Computed values

According to DFT-PBEsol, CoFeNiPd (space group Pm) has a mean interatomic distance between palladium and its 12 nearest neighbouring atoms of 2.608 Å.